First-principles data

| formula | symmetry | system | method | remark | result |
|---|---|---|---|---|---|
| Hf2Zr2O | P4/mmm | - | HSEsol | - | density of states within about 0.4 eV of the Fermi energy 0.548 states/eV per atom |
| AlSnBa2 | Cm, No. 8 | - | DFT-PBEsol | - | density of states within about 0.4 eV of the Fermi energy 0.751 states/eV per atom |
| RuBr3 | P63/mcm | neutral Br vacancy, 24-atom cell | rev-vdW-DF2 | - | density of states within about 0.4 eV of the Fermi energy 0.780 states/eV per atom |
| Al3RhMg2 | R-3m, No. 166 | iridium dopant on a rhodium site (Ir_{Rh}), 25% Ir substitution | HISS | - | density of states within about 0.4 eV of the Fermi energy 0.282 states/eV per atom |
| Ga4Pt6La | P-6m2, No. 187 | - | HISS | - | density of states within about 0.4 eV of the Fermi energy 0.331 states/eV per atom |
| Al2Cu3CoTi2 | Pm, No. 6 | zinc dopant on an aluminum site (Zn_{Al}) (5-fold site), 1 out of 8 | DFT-HSE06 | - | density of states within about 0.4 eV of the Fermi energy 0.427 states/eV per atom |
| Fe3PtB4 | Imm2 | - | DFT-PBEsol | - | density of states within about 0.4 eV of the Fermi energy 0.640 states/eV per atom; spin polarization ratio near the Fermi energy -55.30 %; largest on-site spin moment 1.280 Bohr magnetons |
| ZnRh2Ba | R-3m, No. 166 | silver dopant on a rhodium site (Ag_{Rh}), 12.5% Ag substitution | DFT-r2SCAN | - | density of states within about 0.4 eV of the Fermi energy 0.537 states/eV per atom |
| Pt5PdYb2 | I4/mmm, No. 139 | - | DFT-PBEsol | - | density of states within about 0.4 eV of the Fermi energy 4.469 states/eV per atom; polycrystalline shear modulus in the Voigt-Reuss-Hill approximation 72.71 GPa; VRH Young's modulus 192.8 GPa; highest zone-center phonon frequency of the computed cell 180.5 cm⁻¹; ΔH_mix relative to YbPt3 (Pm-3m) and YbPd3 (Pm-3m) -4.714 meV atom⁻¹; polycrystalline Poisson's ratio ν (Hill average) 0.326 |
| Ga3AuBa2Ge4 | P-4m2, No. 115 | neutral gold-on-gallium antisite defect (Au_{Ga}) (5-fold site), calculated in a cell of 40 atoms | r²SCAN+SOC | - | density of states within about 0.4 eV of the Fermi energy 0.308 states/eV per atom |
| BiSn4Te5 | I4/m, No. 87 | - | DFT (LDA) | - | density of states within about 0.4 eV of the Fermi energy 0.397 states/eV per atom |
| ZrHf3C4 | Pm-3m, No. 221 | neutral vacancy on the hafnium sublattice (V_{Hf}), calculated in a cell of 32 atoms | DFT-r2SCAN | doubtful: the cell's symmetry or starting geometry may have kept it from a lower structure | density of states within about 0.4 eV of the Fermi energy 0.242 states/eV per atom |
| Al3TaLaSr3O12 | Amm2, No. 38 | neutral vacancy on the aluminum sublattice (V_{Al}) (site 2 of 2), calculated in a cell of 40 atoms | DFT-r2SCAN | - | density of states within about 0.4 eV of the Fermi energy 0.655 states/eV per atom |
| 211 MAX phase AlTa2C | - | silver dopant on a tantalum site (Ag_{Ta}), 1 out of 16 | HSE12s | - | density of states within about 0.4 eV of the Fermi energy 0.269 states/eV per atom |
| AgPd5P | P4/mmm, No. 123 | - | BEEF-vdW | - | density of states within about 0.4 eV of the Fermi energy 0.513 states/eV per atom |
| GaAu5Sc6 | C2/m, No. 12 | neutral vacancy on the gold sublattice (V_{Au}) (8-fold site), calculated in a cell of 36 atoms | DFT-HSE06 | - | density of states within about 0.4 eV of the Fermi energy 0.462 states/eV per atom |